DFT results

* β-silicon nitride [P6$_3$/m, #176], point defect Os$_{Si}$, net spin 0 μB at charge -2 and 1 μB at charge -3: HISS + one-dimensional multiphonon theory with HSE06 coupling (remark: one charge is never the lowest (negative U); the spin is unsure; from an extrapolated curve; the repulsion is overstated; depends on where the coupling is taken; such values missed their lab check badly, and real capture can be far faster) direct multiphonon electron capture cross-section at 300 K, charge state -2 6.5e-23 cm²
* 4H-SiC [P63mc], F on C's site next to a vacancy of Si, on the hexagonal site of Si and the quasi-cubic site of C, net spin 2 μB at charge +1 and 1 μB at charge 0, in a metastable form at charge 0: DD-r2SCAN + one-dimensional multiphonon theory with HSE06 coupling (remark: from an extrapolated curve; other routes probably dominate; such values missed their lab check badly, and real capture can be far faster) direct multiphonon electron capture cross-section at 300 K, charge state +1 3e-20 cm²
* wurtzite gallium(III) nitride [P6$_3$mc, #186], point defect Au$_{Ga}$, net spin 3 μB at charge +1 and 2 μB at charge 0: DD-r2SCAN + one-dimensional multiphonon theory with HSE06 coupling (remark: such values missed their lab check badly, and real capture can be far faster) direct non-radiative multiphonon capture cross-section for holes at 300 K, defect initially in charge state 0 1.5e-16 cm²
* diamond cubic silicon [Fd-3m, #227], point defect Mg$_{Si}$, net spin 2 μB at charge 0 and 1 μB at charge -1: DD-r2SCAN + one-dimensional multiphonon theory with HSE06 coupling (remark: the spin is unsure; the carrier changes its orbital on the way; from an extrapolated curve; other routes probably dominate; such values missed their lab check badly, and real capture can be far faster) direct non-radiative multiphonon capture cross-section for holes at 300 K, defect initially in charge state -1 1.2e-17 cm²
* monoclinic hafnia, Nb$_{Hf}$-Vac$_{O}$ complex, on the O site with 4 Hf neighbours at a mean 2.20 Å, net spin 1 μB at charge 0 and 2 μB at charge -1: r2SCAN + one-dimensional multiphonon theory with HSE06 coupling (remark: such values missed their lab check badly, and real capture can be far faster) direct multiphonon electron capture cross-section at 300 K, charge state 0 4.5e-16 cm²
* monoclinic IGZO [P2/m, #10], point defect Mn$_{Ga}$, with its cations ordered, net spin 3 μB at charge +1 and 4 μB at charge 0: DD-r2SCAN + one-dimensional multiphonon theory with HSE06 coupling (remark: other routes probably dominate; such values missed their lab check badly, and real capture can be far faster) direct multiphonon electron capture cross-section at 300 K, charge state +1 1.4e-18 cm²
* α-Al2O3 [R-3c], Ru on Al's site, net spin 3 μB at charge +2 and 2 μB at charge +1: HISS + one-dimensional multiphonon theory with HSE06 coupling (remark: depends on where the coupling is taken; such values missed their lab check badly, and real capture can be far faster) direct non-radiative multiphonon capture cross-section for holes at 300 K, defect initially in charge state +1 3e-20 cm²
* low quartz (silicon dioxide), point defect Au$_{i}$, net spin 1 μB at charge 0 and 0 μB at charge -1, in a metastable form at charge -1: HSE06 + one-dimensional multiphonon theory (remark: one charge is never the lowest (negative U); such values missed their lab check badly, and real capture can be far faster) direct multiphonon electron capture cross-section at 300 K, charge state 0 1.2e-17 cm², direct multiphonon electron capture cross-section at 150 K, charge state 0 4e-18 cm², direct multiphonon electron capture cross-section at 450 K, charge state 0 4e-17 cm², C$_n$ (300 K, direct multiphonon capture, defect charge q = 0 before capture) 2e-10 cm³/s, E$_σ$ for electron capture near 300 K, initial charge state q = 0 0.06 eV
* zinc-blende Si$_{0.5}$Ge$_{0.5}$, point defect Fe$_{i}$, an ordered alloy, net spin 3 μB at charge +1 and 2 μB at charge 0: DD-r2SCAN + one-dimensional multiphonon theory with HSE06 coupling (remark: from an extrapolated curve; other routes probably dominate; such values missed their lab check badly, and real capture can be far faster) direct multiphonon electron capture cross-section at 300 K, charge state +1 6.5e-22 cm²